First-principles data

Calculations on Cu2CdGeS2Te2 (C2) with hybrid DFT (HSE06) yield an average volume per atom of 24.2 Å³ per atom.